1. YRhPt (Imma), neutral Y-on-Pt antisite, 36-atom cell, from the pure elements: r²SCAN E_f 2.05 eV
2. CuCaO2 (P4/mmm, tetragonal), Rh replacing Cu, site fraction 1/8: r²SCAN+D3(BJ) energy of substitution 0.55 eV
3. PdPtBa2, (100)-oriented film, thickness: approx. 11 Å, indexing: ordered cell, substitution: Ni for outermost Pd: GGA-PBEsol computed band-gap energy 0.00 eV
4. Pt2SbSe3 (P-3, trigonal), In replacing Sb, site fraction 1/6: SG4 N(E) within ~0.4 eV of E_F 0.379 states/eV per atom
5. Sn3Si4C3 (P1), B substituting for C (site 3 of 3), 1 in 9: r²SCAN a-axis lattice constant 3.404 Å, b-axis length 5.130 Å, cell length c 10.07 Å, average nearest-neighbor distance at the 2-coordinate dopant site 2.043 Å, atomic volume change ΔΩ/Ω_0 1.938 %
6. (100) AlPt2CaSi surface (P4/nmm, tetragonal), 16.5-Å-thick slab: PET-OMat-S (machine-learned potential) specific surface energy 0.98 J m-2
7. CaFAt, Sb substituting for Ca in a sheet, 1 in 8: HSE computed maximum gap around the Fermi energy 1.248 eV, computed highest occupied to lowest unoccupied eigenvalue gap 1.248 eV, net magnetic moment of the simulation cell (spin only) 1 μ_B, highest spin moment of any atom 0.564 μ_B
8. Ti2TaNbO8 (Immm): r²SCAN a-axis lattice constant 6.059 Å, b-axis length 6.596 Å, cell length c 6.717 Å, density 6.155 g/cm3, mean NN distance 1.991 Å, smallest interatomic separation 1.981 Å